Calculated properties

When BaTiO₃(100) [P4mm] with a CuGaTe₂(110) [I4̄2d] overlayer is calculated with r²SCAN+rVV10, the separation work is 0.475 J m-2, the minimum interfacial distance is 1.86 Å and the interface dipole Δ is 0.0592 eV.

We ran r²SCAN+rVV10 on PtO₂(100) [Pnnm] with a BaTiO₃(112̄0) [R3m] overlayer and found that its separation work is 1.84 J m-2, its minimum interfacial distance is 1.98 Å and its interface dipole Δ is -1.91 eV.

We ran r²SCAN+rVV10 on MgTa₂O₆(100) [P4₂/mnm] with a Ca₃SnO(100) [Pm3̄m] overlayer and found that its separation work is 1.34 J m-2, its minimum interfacial distance is 1.91 Å and its interface dipole Δ is -2.88 eV.

We ran r²SCAN+rVV10 on AlInP₂(112) [P4̄m2] [zincblende (110)] with a Cs₂PtC₂(101̄0) [P3̄m1] overlayer and found that its separation work is 0.279 J m-2, its minimum interfacial distance is 3.59 Å and its interface dipole Δ is -2.03 eV.

We ran r²SCAN+rVV10 on MgI₂(0001) [P3̄m1] with a KHoS₂(0001) [R3̄m] overlayer and found that its separation work is 0.175 J m-2, its minimum interfacial distance is 3.65 Å and its interface dipole Δ is -0.369 eV.

We ran r²SCAN+rVV10 on PbTiO₃(100) [P4mm] with a BaTiO₃(100) [P4mm] overlayer and found that its separation work is 2.63 J m-2, its minimum interfacial distance is 1.99 Å and its interface dipole Δ is -3.20 eV.

When CuBSe₂(110) [I4̄2d] with a La₂SiO₅(101̄) [P2₁/c] overlayer is calculated with r²SCAN+rVV10, the separation work is 0.790 J m-2, the minimum interfacial distance is 1.39 Å and the interface dipole Δ is -1.04 eV.

We ran r²SCAN+rVV10 on BiOI(001) [P4/nmm] with a ScAlN₂(010) [Pmc2₁] [wurtzite (10-10)] overlayer and found that its separation work is 0.461 J m-2, its minimum interfacial distance is 3.11 Å and its interface dipole Δ is -0.638 eV.